silanol-terminated alpha-cristobalite SiO2 (101) surface, 4.9 OH nm⁻², all single silanols, etch step (*O)3SiH + H2O(g) → (*O)2SiH(OH) + *OH (H2O breaking the Si-O back bond), simulation cell with a 1.63 nm² cross-section parallel to the surface / ωB97M-V//r²SCAN+rVV10 (remark: not checked against measurements) / adsorption energy before reaction (negative if bound): -0.62 eV / reaction energy (from the separated reactants to the product): 0.42 eV / reaction energy (from the separated reactants to the product, at the best site found): -0.14 eV
Si(001)-(2×1):Cl at an in-plane strain of −3.0%, reaction SiCl2(g) + Cl* → SiCl3* (insertion in a surface bond) at a surface Si atom, cell cross-section 2.22 nm² parallel to the surface / HSE06-D3(BJ)//r²SCAN+rVV10 (remark: not checked against measurements) / adsorption energy before reaction (negative if bound): -0.38 eV / reaction energy (from the separated reactants to the product): -1.51 eV